HSE06 hybrid DFT predicts that an O vacancy with added 2 H near the interface of amorphous La2O3 on amorphous SiO2 (1.8 Å into the amorphous La2O3 from interface 1) (remark: one site in one model; the passivant doesn't stay bonded at the defect; the defect moves or rebonds away from this site; includes a wider rearrangement of the stack; an unsure charge correction; its depth differs with its charge; this method missed its lab check) has a (+4/+2) charge transition level above the a-La₂O₃ VBM of 2.90 eV.